DFT results

We ran transition-state theory on ωB97M-V//r²SCAN+rVV10 on the reaction O-H* + AlMe2(OiPr) → O-AlMe(OiPr)* + CH4 (AlMe2(OiPr) = isopropoxodimethylaluminium) at a full inhibitor layer of bis(dimethylamino)dimethylsilane (bound by SiMe2(NMe2)2 + H* → SiC4H12N* + C2H7N; 1.8 per nm²), less one molecule per cell, on amorphous Al₂O₃ with 7.2 OH/nm² (supercell area 1.11 nm², p_gas = 10 Pa) (remark: not checked against measurements; one patch of a glass that a learned potential made; the slab has a lower form; with estimated vibrations) and found that its base-10 logarithm of the per-site net rate in s⁻¹ at 150 °C, assuming no competing reactions is 4.4, its base-10 logarithm of the per-site net rate in s⁻¹ at 250 °C, assuming no competing reactions is 4.3 and its base-10 logarithm of the per-site net rate in s⁻¹ at 350 °C, assuming no competing reactions is 4.3.

We ran transition-state theory on r²SCAN+rVV10 on the reaction O-[C3H9Si]* + MoOCl4 → O-MoOCl3* + [C3H9Si]Cl at a full inhibitor layer of (dimethylamino)trimethylsilane (bound by SiMe3(NMe2) + H* → SiC3H9* + C2H7N; 2.8 per nm²), less one molecule per cell, on amorphous SiO2 with 4.1 OH per nm² (1.45 nm² cell, gas at 10 Pa) (remark: not checked against measurements; from a constrained structure, not a true saddle; one patch of a glass that a learned potential made; the slab has a lower form; with estimated vibrations) and found that its base-10 logarithm of the per-site net rate in s⁻¹ at 250 °C, assuming no competing reactions is -14.0, its base-10 logarithm of the per-site net rate in s⁻¹ at 400 °C, assuming no competing reactions is -11.0 and its base-10 logarithm of the per-site net rate in s⁻¹ at 550 °C, assuming no competing reactions is -9.0.

We ran transition-state theory on ωB97M-V//r²SCAN+rVV10 on the reaction [C2H5O]* + MoO2Cl2 → Cl* + [C2H5O]MoO2Cl at a full inhibitor layer of ethanol (bound by EtOH + OH* → C2H5O* + H2O; 4.7 per nm²) on amorphous Ta₂O₅ with 4.7 OH/nm² (supercell area 1.27 nm², p_gas = 10 Pa) (remark: not checked against measurements; from a constrained structure, not a true saddle; one patch of a glass that a learned potential made; the adsorbed product is only the whole precursor, with a bridging ligand; the products lie above the transition state; the slab has a lower form; with estimated vibrations) and found that its base-10 logarithm of the per-site net rate in s⁻¹ at 250 °C, assuming no competing reactions is 3.4, its base-10 logarithm of the per-site net rate in s⁻¹ at 400 °C, assuming no competing reactions is 3.0 and its base-10 logarithm of the per-site net rate in s⁻¹ at 550 °C, assuming no competing reactions is 2.3.

When the reaction O-H* + HfCp2Me2 → O-Hf(C5H5)Me2* + CpH (HfCp2Me2 = bis(cyclopentadienyl)dimethylhafnium) at a full inhibitor layer of bis(dimethylamino)dimethylsilane (bound by SiMe2(NMe2)2 + H* → SiC4H12N* + C2H7N; 1.7 per nm²) on amorphous HfO₂ with 6.7 OH/nm² (supercell area 1.19 nm², p_gas = 10 Pa) is calculated with transition-state theory on rev-vdW-DF2//r²SCAN+rVV10 (remark: not checked against measurements; an upper limit; from a constrained structure, not a true saddle; includes a rearrangement of the surface; one patch of a glass that a learned potential made; the final products' energy is unknown; the true top may be higher; with estimated vibrations), the base-10 logarithm of the per-site net rate in s⁻¹ at 150 °C, assuming no competing reactions is -28.8, the base-10 logarithm of the per-site net rate in s⁻¹ at 250 °C, assuming no competing reactions is -23.8 and the base-10 logarithm of the per-site net rate in s⁻¹ at 350 °C, assuming no competing reactions is -20.4.

When the reaction HfCl4 → HfCl3* + Cl* at a full inhibitor layer of benzenethiol (bound by PhSH → C6H5* + S* + ½ H2; 2.0 per nm²), less one molecule per cell, on bare W(110) surface (supercell area 1.48 nm², p_gas = 10 Pa) is calculated with transition-state theory on optB88-vdW//r²SCAN+rVV10 (remark: not checked against measurements; the product can fall back, so it assumes a further step that takes 1 s; with estimated vibrations), the base-10 logarithm of the per-site net rate in s⁻¹ at 150 °C, assuming no competing reactions is 2.7, the base-10 logarithm of the per-site net rate in s⁻¹ at 250 °C, assuming no competing reactions is 2.3 and the base-10 logarithm of the per-site net rate in s⁻¹ at 350 °C, assuming no competing reactions is 2.0.

We ran transition-state theory on rev-vdW-DF2//r²SCAN+rVV10 on the reaction Hf(MeCp)2Me(OMe) → Hf(MeCp)2(OMe)* + Me* (Hf(MeCp)2Me(OMe) = methoxo(methyl)bis(methylcyclopentadienyl)hafnium) at a full inhibitor layer of butanal (bound by butanal → C4H7O* + ½ H2; 3.8 per nm²) on bare Ru(0001) (1.57 nm² cell, gas at 10 Pa) (remark: not checked against measurements; a product has no bond to the surface, and might desorb; the product can fall back, so it assumes a further step that takes 1 s; with estimated vibrations) and found that its base-10 logarithm of the per-site net rate in s⁻¹ at 150 °C, assuming no competing reactions is -18.2, its base-10 logarithm of the per-site net rate in s⁻¹ at 250 °C, assuming no competing reactions is -18.1 and its base-10 logarithm of the per-site net rate in s⁻¹ at 350 °C, assuming no competing reactions is -18.0.

When the reaction Hf(NMe2)4 → C8H23HfN4* + H* (by C-H scission; Hf(NMe2)4 = tetrakis(dimethylamido)hafnium) at a full inhibitor layer of 1-octanethiol (bound by OctSH → C8H17S* + ½ H2; 6.1 per nm²), less one molecule per cell, on bare Cu(111) surface (supercell area 1.48 nm², p_gas = 10 Pa) is calculated with transition-state theory on r²SCAN+rVV10 (remark: not checked against measurements; from a constrained structure, not a true saddle; the final products' energy is unknown; with estimated vibrations), the base-10 logarithm of the per-site net rate in s⁻¹ at 150 °C, assuming no competing reactions is -52.1, the base-10 logarithm of the per-site net rate in s⁻¹ at 250 °C, assuming no competing reactions is -43.2 and the base-10 logarithm of the per-site net rate in s⁻¹ at 350 °C, assuming no competing reactions is -37.1.

We ran transition-state theory on r²SCAN+rVV10 on the reaction Mo(CO)6 → MoC6O6(NH2)* (in which the surface's Si-N bond parts, with what it took from the surface in brackets) at a full inhibitor layer of acetic acid (bound by AcOH + NH2* → C2H3O2* + NH3; 4.3 per nm²) on a-Si₃N₄ surface bearing 4.3 NH₂ groups and 4.3 NH groups per nm² (supercell area 1.16 nm², p_gas = 10 Pa) (remark: not checked against measurements; its edge-sharing tetrahedra may be unusually reactive; one patch of a glass that a learned potential made; the slab has a lower form; with estimated vibrations) and found that its base-10 logarithm of the per-site net rate in s⁻¹ at 150 °C, assuming no competing reactions is -13.4, its base-10 logarithm of the per-site net rate in s⁻¹ at 250 °C, assuming no competing reactions is -10.9 and its base-10 logarithm of the per-site net rate in s⁻¹ at 350 °C, assuming no competing reactions is -9.3.

We ran transition-state theory on rev-vdW-DF2//r²SCAN+rVV10 on the reaction O-H* + Ru(C6H6)(chd) → O-Ru(C6H6)(chd·H)* (Ru(C6H6)(chd) = (benzene)(1,3-cyclohexadiene)ruthenium) on Cu₂O(100) surface bearing 5.6 bridging OH groups per nm², representing the native oxide of copper (supercell area 1.43 nm², p_gas = 10 Pa) (remark: this method missed its lab check on sticking probabilities; a lower path may exist; the product can fall back, so it assumes a further step that takes 1 s; with estimated vibrations) and found that its base-10 logarithm of the per-site net rate in s⁻¹ at 150 °C, assuming no competing reactions is -14.4, its base-10 logarithm of the per-site net rate in s⁻¹ at 250 °C, assuming no competing reactions is -14.2, its base-10 logarithm of the per-site net rate in s⁻¹ at 350 °C, assuming no competing reactions is -14.1 and its base-10 logarithm of the per-site net rate in s⁻¹ at 450 °C, assuming no competing reactions is -13.9.

We ran transition-state theory on rev-vdW-DF2//r²SCAN+rVV10 on the reaction O-H* + Ru(EtCp)2 → O-Ru(EtCp)* + EtCpH (Ru(EtCp)2 = bis(ethylcyclopentadienyl)ruthenium) at a full inhibitor layer of acetic acid (bound by AcOH + OH* → C2H3O2* + H2O; 4.5 per nm²), less one molecule per cell, on hydroxylated monoclinic ZrO₂(-111) facet bearing 4.5 bridging OH groups per square nanometer (supercell area 1.33 nm², p_gas = 10 Pa) (remark: not checked against measurements; with estimated vibrations) and found that its base-10 logarithm of the per-site net rate in s⁻¹ at 150 °C, assuming no competing reactions is -26.8, its base-10 logarithm of the per-site net rate in s⁻¹ at 250 °C, assuming no competing reactions is -22.1 and its base-10 logarithm of the per-site net rate in s⁻¹ at 350 °C, assuming no competing reactions is -18.8.

We ran transition-state theory on HSE06-D3(BJ)//r²SCAN+rVV10 on the reaction O-H* + MoOCl4 → O-MoCl4(OH)* on 4H-SiC(0001), with one OH on each top Si atom (0.98 nm² cell, gas at 10 Pa) (remark: r2SCAN+rVV10 missed its lab check on sticking probabilities; a lower path may exist; an electron probably moves on adsorption; its electronic state is in doubt; on the hexagonally stacked one of this polytype's two terraces; the product can fall back, so it assumes a further step that takes 1 s; with estimated vibrations) and found that its base-10 logarithm of the per-site net rate in s⁻¹ at 150 °C, assuming no competing reactions is -22.6, its base-10 logarithm of the per-site net rate in s⁻¹ at 250 °C, assuming no competing reactions is -21.1, its base-10 logarithm of the per-site net rate in s⁻¹ at 350 °C, assuming no competing reactions is -20.1 and its base-10 logarithm of the per-site net rate in s⁻¹ at 450 °C, assuming no competing reactions is -19.3.

We ran transition-state theory on r²SCAN+rVV10 on the reaction Mo(NMe2)4 → Mo(NMe2)3* + NMe2* (Mo(NMe2)4 = tetrakis(dimethylamido)molybdenum) at a full inhibitor layer of bis(dimethylamino)dimethylsilane (bound by SiMe2(NMe2)2 → SiC6H17N2* + ½ H2; 2.0 per nm²), less one molecule per cell, on bare Mo(110) surface (supercell area 1.54 nm², p_gas = 10 Pa) (remark: not checked against measurements; from a constrained structure, not a true saddle; the inhibitors move aside, over an unknown barrier; the product can fall back, so it assumes a further step that takes 1 s; with estimated vibrations) and found that its base-10 logarithm of the per-site net rate in s⁻¹ at 150 °C, assuming no competing reactions is 3.5, its base-10 logarithm of the per-site net rate in s⁻¹ at 250 °C, assuming no competing reactions is 1.5 and its base-10 logarithm of the per-site net rate in s⁻¹ at 350 °C, assuming no competing reactions is -1.5.

We ran transition-state theory on HSE06-D3(BJ)//r²SCAN+rVV10 on the reaction Si-H* + SiCl4 → Si-SiCl3* + HCl on H–Si(110) (every top-layer Si singly H-terminated) (supercell area 1.25 nm², p_gas = 10 Pa) (remark: r2SCAN+rVV10 missed its lab check on sticking probabilities; with estimated vibrations) and found that its base-10 logarithm of the per-site net rate in s⁻¹ at 150 °C, assuming no competing reactions is -28.1, its base-10 logarithm of the per-site net rate in s⁻¹ at 250 °C, assuming no competing reactions is -22.7, its base-10 logarithm of the per-site net rate in s⁻¹ at 350 °C, assuming no competing reactions is -19.0 and its base-10 logarithm of the per-site net rate in s⁻¹ at 450 °C, assuming no competing reactions is -16.3.

We ran transition-state theory on optB88-vdW//r²SCAN+rVV10 on the reaction MoCl5 → MoCl4* + Cl* at a full inhibitor layer of butanal (bound by butanal → C4H7O* + H*; 3.8 per nm²), less one molecule per cell, on pristine C54-TiSi₂(001) (supercell area 1.57 nm², p_gas = 10 Pa) (remark: not checked against measurements; an unconfirmed saddle; other bonds change too; the inhibitors move aside, over an unknown barrier; the slab has a lower form; with estimated vibrations) and found that its base-10 logarithm of the per-site net rate in s⁻¹ at 250 °C, assuming no competing reactions is 4.1, its base-10 logarithm of the per-site net rate in s⁻¹ at 400 °C, assuming no competing reactions is 4.1 and its base-10 logarithm of the per-site net rate in s⁻¹ at 550 °C, assuming no competing reactions is 4.0.

When the reaction Ru(EtCp)(dmpd) → Ru(EtCp)* + dmpd* (Ru(EtCp)(dmpd) = (2,4-dimethylpentadienyl)(ethylcyclopentadienyl)ruthenium) at a full inhibitor layer of acetylacetone (enol) (bound by Hacac → C5H7O2* + ½ H2; 3.4 per nm²), less one molecule per cell, on bare TiN(100) (1.78 nm² cell, gas at 10 Pa) is calculated with transition-state theory on rev-vdW-DF2//r²SCAN+rVV10 (remark: not checked against measurements; from a constrained structure, not a true saddle; its electronic state is in doubt; the final products' energy is unknown; with estimated vibrations), the base-10 logarithm of the per-site net rate in s⁻¹ at 150 °C, assuming no competing reactions is -60.0, the base-10 logarithm of the per-site net rate in s⁻¹ at 250 °C, assuming no competing reactions is -48.8 and the base-10 logarithm of the per-site net rate in s⁻¹ at 350 °C, assuming no competing reactions is -41.2.

When the reaction PH2(tBu) → C4H10P* + H* (by P-H scission, with the H going to the surface's N or O, opening one of the surface's Si-N bonds; PH2(tBu) = (tert-butyl)phosphine) on amorphous Si₂N₂O slab bearing NH₂ (1.7 nm⁻²), OH (3.4 nm⁻²) and NH (3.4 nm⁻²) (supercell area 1.18 nm², p_gas = 10 Pa) is calculated with transition-state theory on optB88-vdW//r²SCAN+rVV10 (remark: r2SCAN+rVV10 missed its lab check on sticking probabilities; its edge-sharing tetrahedra may be unusually reactive; one patch of a glass that a learned potential made; the product can fall back, so it assumes a further step that takes 1 s; the slab has a lower form), the base-10 logarithm of the per-site net rate in s⁻¹ at 150 °C, assuming no competing reactions is -15.7, the base-10 logarithm of the per-site net rate in s⁻¹ at 250 °C, assuming no competing reactions is -12.8, the base-10 logarithm of the per-site net rate in s⁻¹ at 350 °C, assuming no competing reactions is -11.0 and the base-10 logarithm of the per-site net rate in s⁻¹ at 450 °C, assuming no competing reactions is -11.0.

We ran transition-state theory on r²SCAN+rVV10 on the reaction Ru(tmm)(CO)3 → Ru(tmm)(CO)2* + CO (Ru(tmm)(CO)3 = tricarbonyl(trimethylenemethane)ruthenium) at a full inhibitor layer of aniline (bound by aniline + OH* → C6H6N* + H2O; 2.7 per nm²), less one molecule per cell, on amorphous TiO₂ with 4.1 OH/nm² (supercell area 1.46 nm², p_gas = 10 Pa) (remark: not checked against measurements; an unconfirmed saddle; one patch of a glass that a learned potential made; with estimated vibrations) and found that its base-10 logarithm of the per-site net rate in s⁻¹ at 150 °C, assuming no competing reactions is -11.8, its base-10 logarithm of the per-site net rate in s⁻¹ at 250 °C, assuming no competing reactions is -9.8 and its base-10 logarithm of the per-site net rate in s⁻¹ at 350 °C, assuming no competing reactions is -8.3.

When the reaction O-H* + butanal → O-(butanal·H)* on amorphous MoO3 with 4.1 OH per nm² (a model of molybdenum's native oxide) (1.46 nm² cell, gas at 10 Pa) is calculated with transition-state theory on r²SCAN+rVV10 (remark: this method missed its lab check on sticking probabilities; an upper limit; from a constrained structure, not a true saddle; one patch of a glass that a learned potential made; the product can fall back, so it assumes a further step that takes 1 s; with estimated vibrations), the base-10 logarithm of the per-site net rate in s⁻¹ at 150 °C, assuming no competing reactions is -1.9, the base-10 logarithm of the per-site net rate in s⁻¹ at 250 °C, assuming no competing reactions is -4.3, the base-10 logarithm of the per-site net rate in s⁻¹ at 350 °C, assuming no competing reactions is -6.0 and the base-10 logarithm of the per-site net rate in s⁻¹ at 450 °C, assuming no competing reactions is -7.2.